Calculations on an In atom (neighbours O at 2.09, 2.12, 2.20, 2.22 and 2.44 Å; nearest metal In at 3.17 Å; 4.61 Å from the defect) at an O vacancy holding one H (charge 0; as H on metal; the missing O was bonded to 2 Ga and 1 Zn; nearest metals Zn at 1.8 Å, Ga at 2.0 Å, Ga at 2.8 Å, Ga at 3.7 Å and Ga at 4.0 Å) in amorphous InGaZnO4 of low density (5.24 g/cm³) with HSE06 on r2SCAN geometries (remark: not checked against measurements; a learned potential made the glass; this method's Ga and In couplings were 30 to 70% too small in two measured radicals; the isotropic part lacks core polarization; this form is never the stable one in HSE06) yield an isotropic ¹¹⁵In hyperfine coupling of 29.8 MHz, a principal ¹¹⁵In hyperfine value (smallest in size) of 29.6 MHz, a principal ¹¹⁵In hyperfine value (middle in size) of 29.7 MHz and a principal ¹¹⁵In hyperfine value (largest in size) of 30.3 MHz.